Computed values

trirutile-type MgBi2O6, Ti-for-Mg substitution, site fraction 1/4; PET-OMAD-S (machine-learned potential); substitutional energy -3.30 eV
zirconium tin selenide (ZrSnSe4) [Cmc2_1, No. 36], Br-for-Se substitution (site 4 of 4), site fraction 1/24; HSE06+D3(BJ) (remark: doubtful: it includes the strain energy of another functional's geometry); substitutional energy -0.31 eV
W2MoGe3Si3 [Fmm2], Ga substituting for Si (next to 1 Ge, 4 Mo, 4 Si and 1 W), 1 in 12; PET-MAD-S 1.6 (machine-learned potential); substitutional energy 0.46 eV
IrNi2 [I4/mmm], Cu substituting for Ni, 1 in 18; optPBE-vdW; substitutional energy 0.20 eV
rubidium lutetium fluoride (Rb3LuF6) [C2/m, No. 12], Cl-for-F substitution (3-fold site), site fraction 1/18; DFT-HSE06; substitutional energy 1.89 eV
RuAsP [P2/m, No. 10], Sb-for-As substitution, site fraction 1/8; PET-OMat-S (machine-learned potential); substitutional energy 0.84 eV
Ta5As2P3 [P-6m2, No. 187], Ge-for-As substitution, site fraction 1/6; PET-OMat-S (machine-learned potential); substitutional energy 0.92 eV
ditantalum silicide (Ta2Si) [I4/mcm, No. 140], Ir-for-Si substitution, site fraction 1/8; MACE-MPA-0 (machine-learned potential); substitutional energy 0.39 eV
SrTiIr [P4/nmm], Zr substituting for Ti, 1 in 8; PET-OMat-S (machine-learned potential); substitutional energy 0.13 eV
Mn2SnS4 [Cmmm], N substituting for S (5-fold site), 1 in 16; DFT-r2SCAN; substitutional energy 2.79 eV
nickel zinc antimonide (Ni9Zn2Sb) [P4/mmm, No. 123], Pb-for-Sb substitution, site fraction 1/4; r2SCAN+rVV10; substitutional energy 1.34 eV
intermetallic TaNi7 [P-6m2, No. 187], Cu-for-Ni substitution (site 1 of 3), site fraction 1/21; DFT-PBEsol; substitutional energy -0.02 eV
titanium tantalum carbide (TiTaC2) [I4_1/amd, No. 141], O-for-C substitution, site fraction 1/16; DFT-r2SCAN; substitutional energy -3.15 eV
intermetallic Ca2Au3InAl4 [P-4m2, No. 115], Hg-for-In substitution, site fraction 1/4; PET-OMAD-S (machine-learned potential); substitutional energy -0.10 eV
Cd3ZnS3Se [Amm2, No. 38], Hg-for-Cd substitution (next to 2 S and 2 Se), site fraction 1/12; SevenNet-l3i5+D3(BJ) (machine-learned potential); substitutional energy 0.92 eV
niobium vanadium manganese selenide (NbVMnSe4) [P1, No. 1], Te-for-Se substitution (next to 1 Mn, 1 Nb and 2 V), site fraction 1/16; DFT-r2SCAN (remark: doubtful: the cells may differ in a second way, such as a distortion that only some of them made, so their differences needn't come from the stated change); substitutional energy 0.52 eV
BiAt [C2/m, No. 12], P-for-Bi substitution (5-fold site), site fraction 1/12; MS0 (remark: doubtful: it includes the strain energy of another functional's geometry); substitutional energy 1.38 eV
intermetallic Co5Al6 [C2/m, No. 12], Fe-for-Co substitution (14-fold site), site fraction 1/15; DFT-PBEsol; substitutional energy 0.40 eV
strontium calcium ruthenium oxide (Sr2CaRuO6) [P2_1/c, No. 14], Ir-for-Ru substitution, site fraction 1/4; DFT-PBEsol (remark: doubtful); substitutional energy 0.43 eV
tantalum tungsten molybdenum carbide (TaWMo2C4) [P3m1, No. 156], P-for-C substitution (next to 3 Ta and 3 W), site fraction 1/16; DFT-PBEsol; substitutional energy 0.49 eV
thallium copper sulfide (TlCuS) [P4/nmm, No. 129], Cl-for-S substitution, site fraction 1/8; DFT (LDA) (remark: doubtful: it includes the strain energy of another functional's geometry); substitutional energy -0.21 eV
HfCoSi [Pnma], W substituting for Hf, 1 in 8; r2SCAN+SOC (remark: doubtful: it includes the strain energy of another functional's geometry); substitutional energy 1.30 eV
Hf3AlCN [P-3m1, No. 164], Si-for-C substitution, site fraction 1/8; DFT-PBEsol; substitutional energy 3.55 eV
intermetallic Ir3PtGa4 [P4/mmm, No. 123], Ge-for-Ga substitution (14-fold site), site fraction 1/16; N12 (remark: doubtful: it includes the strain energy of another functional's geometry); substitutional energy 0.65 eV
Hf4S5Se3 [P3m1, No. 156], Sc-for-Hf substitution (site 2 of 4), site fraction 1/12; rVV10; substitutional energy 0.17 eV
calcium silver copper arsenide (Ca2AgCu4As3) [C222, No. 21], Se-for-As substitution (4-fold site), site fraction 1/9; PET-OMat-S (machine-learned potential); substitutional energy -0.14 eV
calcium titanium oxide (CaTi2O4) [Cmcm, No. 63], Sr-for-Ca substitution, site fraction 1/6; DFT-r2SCAN; substitutional energy 0.68 eV
mercury zinc telluride (Hg3Zn4Te7) [P1, No. 1], In-for-Zn substitution (site 2 of 4), site fraction 1/8; PET-MAD-S 1.6 (machine-learned potential); substitutional energy 0.18 eV
A15 Nb3In, Ta-for-Nb substitution, site fraction 1/24; DFT-r2SCAN; substitutional energy 0.12 eV
Hf3TaS7Se [P3m1, No. 156], Br-for-S substitution (site 4 of 7), site fraction 1/28; rVV10; substitutional energy -0.41 eV
intermetallic Ti6IrBi [Pm-3, No. 200], Cu-for-Ir substitution, site fraction 1/4; PET-OMat-S (machine-learned potential); substitutional energy 2.01 eV
TaAt4 [C2/m, No. 12], S-for-At substitution (site 3 of 3), site fraction 1/24; optB86b-vdW (remark: doubtful: it includes the strain energy of another functional's geometry); substitutional energy -0.13 eV